First-principles data

With PBEsol ΔSCF on r²SCAN+rVV10 geometries, we obtain for a surface Ru atom (bonded to 9 Ru, and to C and Mo of the adsorbate; level with the adsorbate-free surface's top heavy atom) beside intact adsorbed Mo(C6H6)2 on bare Ru(0001) slab (θ = 0.99 nm⁻²) (remark: its lab check passed, but had no case like this; partly dissociated, with a bond stretched by over 18%; at best metastable, as a reacted form is lower) a binding energy of the Ru 3d5/2 photoemission line (zero at the Fermi level, calibrated using one measured line) of 279.67 eV and a Ru 3d5/2 binding energy shift relative to the substrate peak of -0.33 eV.